DFT results

formula  symmetry  functional  formation energy [eV per atom]
KCuC2 (potassium copper carbide)  No. 123  LDA  0.43